Calculated properties

Crystal & System & Method & Remark & Result \\
\hline
Y-O bond scission in Y(OH)2(H2O)-OSi(OH)3 (Y silicate cluster model) by aqueous HF in the presence of H3O⁺ & 3 additional explicit water molecules, 1 M preassociated etchant, incoming ligand binds to the metal first & r2SCAN-D4/SMD//B3LYP-D4 & this method missed its lab check; includes the metal's uptake of water; the metal may hold too few waters; forms with a further bridge, which can be much lower, were left out & ΔG_RC relative to isolated reactants (T = 25 °C) -131.4 kJ mol⁻¹; ΔG of TS1 for Y-F bond formation at 25 °C with respect to the separate reactants -119.7 kJ mol⁻¹; Gibbs free energy at 25 °C of intermediate Int1 (after the metal binds a new ligand other than water, before bond cleavage) referenced to the infinitely separated reactants -168.4 kJ mol⁻¹; Gibbs free energy of the second intermediate (bond intact, new non-water ligand on the metal) relative to the separated reactants at 25 °C -122.5 kJ mol⁻¹; Gibbs free energy of the product complex relative to the separated reactants at 25 °C -126.6 kJ mol⁻¹ \\
the aqueous cleavage of the In-O bond of In(OH)2(H2O)-OSi(OH)3 (a cluster model of a silicate of In) by water & 3 further explicit waters, in pure water, hydrolysis & ωB97M-V/C-PCM//B3LYP-D4 & this method missed its lab check; includes the metal's uptake of water; the metal may hold too few waters; forms with a further bridge, which can be much lower, were left out & ΔG_RC relative to isolated reactants (T = 25 °C) -35.3 kJ mol⁻¹; free energy barrier to In–O bond breaking measured from the isolated reactants at 25 °C -5.0 kJ mol⁻¹; Gibbs free energy of the product complex relative to the separated reactants at 25 °C -18.7 kJ mol⁻¹ \\
aqueous SiCl2(OH)-Cl + HF reaction (Si-Cl cleavage) & plus 3 explicit H2O, etchant conc. 1 M, proceeding associatively & r2SCAN-D4/SMD//B3LYP-D4 & this method missed its lab check & ΔG_RC relative to isolated reactants (T = 25 °C) 10.3 kJ mol⁻¹; free energy of TS1 with respect to the isolated reactants at 25 °C (Si–F formation with 2 H transfers) 41.7 kJ mol⁻¹; Gibbs free energy change for forming the intermediate adduct from the separated reactants at 25 °C -3.3 kJ mol⁻¹; G(TS2) − G(separated reactants) for the Si–Cl bond-breaking step at 25 °C -0.3 kJ mol⁻¹; Gibbs free energy of the product complex relative to the separated reactants at 25 °C -37.8 kJ mol⁻¹ \\
the aqueous cleavage of the Ge-Ge bond of GeH2(GeH3)-GeH3 (a cluster model of germanium) by water (helped by HF) & 3 further explicit waters, etchant at 1 mol/L, direct path with no adduct & ωB97M-V/C-PCM//B3LYP-D4 & this method missed its lab check & ΔG_RC relative to isolated reactants (T = 25 °C) 50.0 kJ mol⁻¹; Gibbs energy of the transition state relative to the separated reactants (Ge-O forms, Ge-Ge breaks and H transfer, 25 °C) 182.4 kJ/mol; Gibbs free energy of the product complex relative to the separated reactants at 25 °C 55.3 kJ mol⁻¹ \\
Ta-O bond breaking by H2PO4⁻(aq) in Ta2O5 modeled as a TaO(OH)2-OTaO(OH)2 cluster & 3 added explicit waters, c(etchant) = 1 mol/L, via initial addition of the new group to the metal & ωB97M-V/SMD//B3LYP-D4 & this method missed its lab check; includes the metal's uptake of water; the metal may hold too few waters; forms with a further bridge, which can be much lower, were left out & ΔG_RC relative to isolated reactants (T = 25 °C) -49.1 kJ mol⁻¹; ΔG of TS1 for Ta-O bond formation at 25 °C with respect to the separate reactants -36.8 kJ mol⁻¹; Gibbs free energy at 25 °C of intermediate Int1 (after the metal binds a new ligand other than water, before bond cleavage) referenced to the infinitely separated reactants -96.2 kJ mol⁻¹; ΔG of TS2 vs. separated reactants (H transfer, 25 °C) -63.5 kJ mol⁻¹; Gibbs free energy of the second intermediate (bond intact, new non-water ligand on the metal) relative to the separated reactants at 25 °C -73.3 kJ mol⁻¹; Gibbs free energy of the product complex relative to the separated reactants at 25 °C -39.5 kJ mol⁻¹ \\
aqueous cleavage of the Si-H bond of Si(SiH3)3-H (a cluster model of silicon) by HF with HCl & microsolvated by 3 additional H2O, c(preassociated etchant) = 1 mol/L, direct path without an adduct & ωB97M-V/SMD//B3LYP-D4 & this method missed its lab check & ΔG_RC relative to isolated reactants (T = 25 °C) 28.6 kJ mol⁻¹; Gibbs free energy of activation for Si–F bond formation, Si–H bond cleavage and 2 H transfers at 25 °C relative to the separated reactants 97.9 kJ mol⁻¹; Gibbs free energy of the product complex relative to the separated reactants at 25 °C -42.7 kJ mol⁻¹ \\
aqueous cleavage of the Si-O bond of Si(CH2SiH3)(OH)2-OSiH3 (a cluster model of a low-k film or a silane's monolayer) by HF & plus 3 explicit H2O, etchant conc. 1 M, proceeding associatively & PBE0-D3(BJ)/SMD//B3LYP-D4 & this method missed its lab check & ΔG_RC relative to isolated reactants (T = 25 °C) 15.3 kJ mol⁻¹; free energy of TS1 with respect to the isolated reactants at 25 °C (Si–F formation with 2 H transfers) 62.0 kJ mol⁻¹; free-energy difference at 25 °C (first intermediate, an adduct, minus separated reactants) 61.5 kJ mol⁻¹; ΔG of the second intermediate vs. separated reactants (adduct, 25 °C) 49.2 kJ mol⁻¹; Gibbs free energy of the product complex relative to the separated reactants at 25 °C 10.7 kJ mol⁻¹ \\
aqueous cleavage of the Si-C bond of Si(OH)3-CH2SiH3 (a cluster model of SiC or SiCO) by two HF & associative mechanism, 3 additional explicit waters, preformed etchant complex at 1 mol/L & PBE0-D3(BJ)/SMD//B3LYP-D4 & this method missed its lab check & ΔG_RC relative to isolated reactants (T = 25 °C) 17.3 kJ mol⁻¹; ΔG of TS1 for Si-F bond formation at 25 °C with respect to the separate reactants 66.8 kJ mol⁻¹; Gibbs free energy change for forming the intermediate adduct from the separated reactants at 25 °C 58.3 kJ mol⁻¹; free energy of the second transition state (Si–C bond breaking and hydrogen transfer) relative to the isolated reactants at 25 °C 162.8 kJ mol⁻¹; Gibbs free energy of the product complex relative to the separated reactants at 25 °C -72.7 kJ mol⁻¹ \\
Ge(SiH3)2(OH)–SiH3 + H2O (aqueous Ge–Si cleavage, SiGe cluster model) & extra explicit H2O: 3, medium: pure water, mechanism: direct with no adduct & r2SCAN-D4/SMD//B3LYP-D4 & this method missed its lab check & ΔG_RC relative to isolated reactants (T = 25 °C) 8.9 kJ mol⁻¹; G(TS) − G(separated reactants) at 25 °C for forming Ge-O, breaking Ge-Si and transferring H 158.4 kJ mol⁻¹; Gibbs free energy of the product complex relative to the separated reactants at 25 °C 7.0 kJ mol⁻¹ \\
the aqueous cleavage of the Ge-Ge bond of Ge(OH)3-GeH3 (a cluster model of germanium) by OH⁻ & 3 further explicit waters, etchant at 1 mol/L, associative path & ωB97M-V/SMD//B3LYP-D4 & this method missed its lab check & ΔG_RC relative to isolated reactants (T = 25 °C) 10.1 kJ mol⁻¹; ΔG of TS1 for Ge-O bond formation at 25 °C with respect to the separate reactants 33.3 kJ mol⁻¹; free-energy difference at 25 °C (first intermediate, an adduct, minus separated reactants) 9.2 kJ mol⁻¹; G_rel of the second TS (Ge–Ge bond rupture, 25 °C, zero at the isolated reactants) 63.3 kJ mol⁻¹; G(INT2) − G(separated reactants) at 25 °C (bond broken, new group on the center) 56.2 kJ mol⁻¹; free energy of the H-transfer transition state TS3 relative to the isolated reactants at 25 °C 77.4 kJ mol⁻¹ \\
Si–Ge bond-breaking reaction of water with Si(GeH3)(OH)2-GeH3 (a cluster mimicking SiGe) promoted by F⁻(aq) & reactants plus 3 explicit H2O, etchant conc. 1 M, direct non-adduct route & r2SCAN-D4/SMD//B3LYP-D4 & this method missed its lab check & ΔG_RC relative to isolated reactants (T = 25 °C) 4.0 kJ mol⁻¹; relative free energy of the first TS at 25 °C (Si–O formation, Si–Ge rupture and H transfer, separated reactants taken as zero) 53.1 kJ mol⁻¹; ΔG(separated reactants → intermediate) at 25 °C, with the bond cleaved and a new substituent on the central atom 12.7 kJ mol⁻¹; ΔG of TS2 vs. separated reactants (H transfer, 25 °C) 10.2 kJ mol⁻¹; Gibbs free energy of the product complex relative to the separated reactants at 25 °C -87.2 kJ mol⁻¹ \\
aqueous oxidation of the Si-Si bond of Si(SiH3)(PH2)(OH)-SiH3 (a cluster model of silicon with phosphorus) by HO2⁻ & with 3 extra water molecules treated explicitly, 1 mol L⁻¹ etchant, oxidation via a multistep mechanism & DLPNO-CCSD(T)/CBS//B3LYP-D4 plus ωB97M-V/SMD solvation & this method missed its lab check & ΔG_RC relative to isolated reactants (T = 25 °C) -18.9 kJ mol⁻¹; ΔG of TS1 for Si-O bond formation at 25 °C with respect to the separate reactants 20.7 kJ mol⁻¹; Gibbs free energy change for forming the intermediate adduct from the separated reactants at 25 °C -2.2 kJ mol⁻¹; free energy of the second transition state (Si–O bond forming, Si–Si and O–O bonds breaking, hydrogen transfer) with respect to the isolated reactants at 25 °C 12.0 kJ mol⁻¹; Gibbs free energy of the product complex relative to the separated reactants at 25 °C -552.2 kJ mol⁻¹ \\